{"compound": "BaHfSi3O9", "space_group": "P-6c2", "system": "(0001) surface, ending in half a plane of BaHf over 3 O, from the bulk band edges", "method": "HSE", "electron affinity [eV]": -2.0}
{"compound": "RuPSe", "space_group": "P21/c", "system": "O on Se's site, in the growth that favours it most", "method": "r²SCAN with HSE06 band edges", "remark": "further charges may be stable", "charge-state +2 formation energy (E_F at the VB maximum) [eV]": 1.73, "charge-state +1 formation energy (E_F at the VB maximum) [eV]": 2.05, "charge-state 0 formation energy (E_F at the VB maximum) [eV]": 2.29, "charge-state -1 formation energy (E_F at the VB maximum) [eV]": 2.80, "charge-state -2 formation energy (E_F at the VB maximum) [eV]": 3.53}
{"compound": "4H-silicon carbide", "system": "C(i)-C(i) pair", "method": "HSE", "pairing energy (Fermi energy at the valence band edge, positive if bound) [eV]": 1.33, "pairing energy (Fermi energy at mid-gap, positive if bound) [eV]": 5.38, "pairing energy (Fermi energy at the conduction band edge, positive if bound) [eV]": 3.46, "pairing energy (neutral pair from neutral constituents, positive if bound) [eV]": 5.38}
{"compound": "β-GaNi", "system": "(1 1 1)-oriented surface, top layer Ga, then Ni", "method": "r²SCAN", "vacuum work function [eV]": 4.8}